First-principles data

the reaction Ti(CH3)2Cp2(g) + 7 AlH3(N(CH3)3)(g) → Al3Ti(s) + 2 AlCp(g) + 2 AlH2(CH3)(g) + 7 N(CH3)3(g) + 17/2 H2(g) by optB88-vdW//rev-vdW-DF2 (remark: this method missed its lab check, putting depositions too far uphill) => electronic reaction energy ΔE_r 4.68 eV, ΔG at 200 °C with each gas at 1 bar -3.22 eV, ΔG at 300 °C with each gas at 1 bar -4.73 eV, ΔG at 400 °C with each gas at 1 bar -6.23 eV
gas-phase reaction PdMe2(tmeda) → PdMe2 + tmeda, tmeda: tetramethylethylenediamine by CCSD(T)//PBE0-D3(BJ) (remark: not checked against measurements) => BDE_298 194.6 kJ mol⁻¹
a-InGaZnO4 (cooling rate 270 K/ps), In atom (bonded to 5 O at 2.06 to 2.25 Å), pristine structure from quench run 5 by HSE06 on r²SCAN geometries (remark: such values missed their lab check, which had only other elements; a learned potential made the glass) => nuclear quadrupole interaction constant C_Q(¹¹⁵In) 201 MHz
pair of neutral Fe and Ba atoms in vacuum, most stable electronic state found, plus sign indicates excess positive charge on the Ba side by scalar-relativistic r²SCAN => dipole at 1.3 Å internuclear separation 0.37 D, dipole at 1.4 Å internuclear separation 0.55 D, dipole at 1.5 Å internuclear separation 0.79 D, dipole at 1.6 Å internuclear separation 1.14 D, dipole at 1.8 Å internuclear separation 5.54 D, dipole at 2 Å internuclear separation 6.01 D